First-principles data

compound & symmetry & system & theory & remark & result \\
\hline
InGaZnO4 & P2/m & point defect Rh_Ga, Ga and Zn ordered in rows, charge +1, spin 1/2, about Cs symmetry, nucleus: O with 1 Rh at 1.99 Å and 3 In at 2.22 to 2.28 Å, 1.99 Å from the atom with the most spin & DD-PBE0 on HSE06 geometries & - & ¹⁷O isotropic hyperfine coupling constant -1.35 MHz; anisotropic ¹⁷O hyperfine coupling constant b (A∥ = a + 2b) -1.91 MHz; nuclear quadrupole coupling constant of ¹⁷O -4.49 MHz; Voronoi atomic spin population ρ 0.001 electrons \\
TiTaN2 & I4_1/amd & point defect Li_i, an ordered alloy & r²SCAN & - & partial charge on lithium from Bader analysis 0.79 e; Li magnetic moment 0.0 μ_B; Ω_rel 9.9 Å³; nearest Li–N separation 1.79 Å; nearest Li–Ti separation 2.14 Å; nearest Li–Ta separation 2.24 Å \\
CF3COOH on Si(100)-(2×1) with each dimer atom capped by a single Cl & - & coverage 0.85 per nm², intact & r²SCAN+rVV10 & at best metastable, as a reacted form is lower in r2SCAN+rVV10 & net QTAIM charge of the adsorbate -0.03 e; vacuum level shift ΔE_vac due to adsorption 0.44 eV \\
ZrO2 in the tetragonal P42/nmc phase with 6.25% silicon substitution on the cation sublattice & - & clamped to the polar phase's (001) plane at 0% biaxial strain, in its own lowest orientation, one quasi-random Zr30Si2O64 cell & r²SCAN+rVV10 & the tetragonal cell is distorted, and is tetragonal only on average & ρ 5.860 g cm⁻³; effective IR-active phonon frequency 243 cm⁻¹ \\